Simulation summary

According to r2SCAN, orthorhombic LaPt (space group Pnma) has an average QTAIM atomic volume of La of 21.9 Å³ and an average QTAIM atomic volume of Pt of 28.7 Å³.
At the r2SCAN level, orthorhombic Ca2Au8Zn3Ga (space group C222) shows an average QTAIM atomic volume of Ca of 12.8 Å³, an average QTAIM atomic volume of Au of 22.4 Å³, an average QTAIM atomic volume of Zn of 12.7 Å³ and an average QTAIM atomic volume of Ga of 14.0 Å³.
According to r2SCAN, Sr6Pd5 (space group Immm) has an average QTAIM atomic volume of Sr of 21.0 Å³ and an average QTAIM atomic volume of Pd of 36.3 Å³.
At the r2SCAN level, Ba2Sr7 (space group P-31m) shows an average QTAIM atomic volume of Ba of 56.7 Å³ and an average QTAIM atomic volume of Sr of 59.9 Å³.
According to r2SCAN+U, monoclinic Ba4YCo3O12 (space group Cm) has an average QTAIM atomic volume of Ba of 22.3 Å³, an average QTAIM atomic volume of Y of 11.5 Å³, an average QTAIM atomic volume of Co of 6.5 Å³ and an average QTAIM atomic volume of O of 12.6 Å³.
According to r2SCAN, orthorhombic PdAsS (space group Pca2_1) has an average QTAIM atomic volume of Pd of 16.5 Å³, an average QTAIM atomic volume of As of 17.8 Å³ and an average QTAIM atomic volume of S of 19.5 Å³.
At the r2SCAN level, tetragonal IrPd3In4 (space group P4/mmm) shows an average QTAIM atomic volume of Ir of 20.5 Å³, an average QTAIM atomic volume of Pd of 18.3 Å³ and an average QTAIM atomic volume of In of 15.6 Å³.
According to r2SCAN, NaMg3(HAsO4)2(AsO4) (space group C2/c) has an average QTAIM atomic volume of Na of 8.6 Å³, an average QTAIM atomic volume of Mg of 4.7 Å³, an average QTAIM atomic volume of H of 1.3 Å³, an average QTAIM atomic volume of As of 7.4 Å³ and an average QTAIM atomic volume of O of 15.2 Å³.
At the r2SCAN level, orthorhombic Cs2Al2As2O7 (space group Imm2) shows an average QTAIM atomic volume of Cs of 36.8 Å³, an average QTAIM atomic volume of Al of 3.6 Å³, an average QTAIM atomic volume of As of 19.5 Å³ and an average QTAIM atomic volume of O of 17.7 Å³.
At the r2SCAN level, trigonal RbBaGaF6 (space group P-31c) shows an average QTAIM atomic volume of Rb of 26.5 Å³, an average QTAIM atomic volume of Ba of 27.0 Å³, an average QTAIM atomic volume of Ga of 6.5 Å³ and an average QTAIM atomic volume of F of 15.7 Å³.
According to r2SCAN+rVV10, triclinic C8H8N18O8 (space group P-1) has an average QTAIM atomic volume of C of 5.6 Å³, an average QTAIM atomic volume of H of 2.6 Å³, an average QTAIM atomic volume of O of 16.0 Å³ and an average QTAIM atomic volume of N of 12.1 Å³.
At the r2SCAN+rVV10 level, orthorhombic La2OTe2 (space group Ibam) shows an average QTAIM atomic volume of La of 21.7 Å³, an average QTAIM atomic volume of O of 12.8 Å³ and an average QTAIM atomic volume of Te of 42.0 Å³.
At the r2SCAN level, tetragonal MgTiNb (space group P4/nmm) shows an average QTAIM atomic volume of Mg of 14.6 Å³, an average QTAIM atomic volume of Ti of 18.7 Å³ and an average QTAIM atomic volume of Nb of 24.4 Å³.
At the r2SCAN level, monoclinic GdY3O6 (space group C2) shows an average QTAIM atomic volume of Gd of 15.2 Å³, an average QTAIM atomic volume of Y of 13.0 Å³ and an average QTAIM atomic volume of O of 16.2 Å³.
At the r2SCAN level, orthorhombic VNiB (space group Cmcm) shows an average QTAIM atomic volume of V of 8.4 Å³, an average QTAIM atomic volume of Ni of 11.8 Å³ and an average QTAIM atomic volume of B of 8.2 Å³.
At the r2SCAN+rVV10 level, rhombohedral K3Ac3PuSe8 (space group R-3m) shows an average QTAIM atomic volume of K of 22.4 Å³, an average QTAIM atomic volume of Ac of 26.3 Å³, an average QTAIM atomic volume of Pu of 20.4 Å³ and an average QTAIM atomic volume of Se of 42.8 Å³.
At the r2SCAN level, Sr2CoPtN (space group P4/mmm) shows an average QTAIM atomic volume of Sr of 17.7 Å³, an average QTAIM atomic volume of Co of 17.6 Å³, an average QTAIM atomic volume of Pt of 33.8 Å³ and an average QTAIM atomic volume of N of 14.1 Å³.
At the r2SCAN level, trigonal YGaIrO6 (space group P-31c) shows an average QTAIM atomic volume of Y of 12.8 Å³, an average QTAIM atomic volume of Ga of 6.9 Å³, an average QTAIM atomic volume of Ir of 10.5 Å³ and an average QTAIM atomic volume of O of 13.2 Å³.
At the r2SCAN level, hexagonal NbCrP (space group P-62m) shows an average QTAIM atomic volume of Nb of 13.6 Å³, an average QTAIM atomic volume of Cr of 10.6 Å³ and an average QTAIM atomic volume of P of 16.7 Å³.
According to r2SCAN, Ni4Cu5 (space group I4/mmm) has an average QTAIM atomic volume of Ni of 11.1 Å³ and an average QTAIM atomic volume of Cu of 10.9 Å³.
According to r2SCAN, monoclinic Y3Au7Si4 (space group C2/m) has an average QTAIM atomic volume of Y of 15.0 Å³, an average QTAIM atomic volume of Au of 22.0 Å³ and an average QTAIM atomic volume of Si of 15.6 Å³.
According to r2SCAN+rVV10, monoclinic Na3Y2AcTe6 (space group C2/m) has an average QTAIM atomic volume of Na of 10.3 Å³, an average QTAIM atomic volume of Y of 16.7 Å³, an average QTAIM atomic volume of Ac of 26.7 Å³ and an average QTAIM atomic volume of Te of 50.6 Å³.
At the r2SCAN+rVV10 level, rhombohedral La3ZnN (space group R-3c) shows an average QTAIM atomic volume of La of 25.8 Å³, an average QTAIM atomic volume of Zn of 35.1 Å³ and an average QTAIM atomic volume of N of 15.1 Å³.
At the r2SCAN level, orthorhombic Mn5As (space group Cmmm) shows an average QTAIM atomic volume of Mn of 13.3 Å³ and an average QTAIM atomic volume of As of 20.0 Å³.
At the r2SCAN level, rhombohedral Sr2Mg16Ag (space group R3m) shows an average QTAIM atomic volume of Sr of 23.5 Å³, an average QTAIM atomic volume of Mg of 17.6 Å³ and an average QTAIM atomic volume of Ag of 40.2 Å³.
At the r2SCAN level, monoclinic CaY2Pd4Ga2 (space group C2/m) shows an average QTAIM atomic volume of Ca of 14.5 Å³, an average QTAIM atomic volume of Y of 16.5 Å³, an average QTAIM atomic volume of Pd of 24.6 Å³ and an average QTAIM atomic volume of Ga of 19.6 Å³.
According to r2SCAN, trigonal Ta3Co8Al (space group P3m1) has an average QTAIM atomic volume of Ta of 14.5 Å³, an average QTAIM atomic volume of Co of 12.4 Å³ and an average QTAIM atomic volume of Al of 9.1 Å³.
According to r2SCAN, CaLaB5O10 (space group P21/c) has an average QTAIM atomic volume of Ca of 11.4 Å³, an average QTAIM atomic volume of La of 17.9 Å³, an average QTAIM atomic volume of B of 1.3 Å³ and an average QTAIM atomic volume of O of 13.3 Å³.
According to r2SCAN, orthorhombic Sr6Ga2Bi (space group Immm) has an average QTAIM atomic volume of Sr of 27.7 Å³, an average QTAIM atomic volume of Ga of 48.1 Å³ and an average QTAIM atomic volume of Bi of 70.2 Å³.
According to r2SCAN, orthorhombic La2CuTiSe5 (space group Cmc2_1) has an average QTAIM atomic volume of La of 21.4 Å³, an average QTAIM atomic volume of Cu of 13.6 Å³, an average QTAIM atomic volume of Ti of 11.2 Å³ and an average QTAIM atomic volume of Se of 28.7 Å³.
According to r2SCAN, Y4Rh2Pd (space group I-42d) has an average QTAIM atomic volume of Y of 16.5 Å³, an average QTAIM atomic volume of Rh of 32.1 Å³ and an average QTAIM atomic volume of Pd of 31.1 Å³.
According to r2SCAN, orthorhombic ScRuAl (space group Imma) has an average QTAIM atomic volume of Sc of 11.4 Å³, an average QTAIM atomic volume of Ru of 28.2 Å³ and an average QTAIM atomic volume of Al of 10.2 Å³.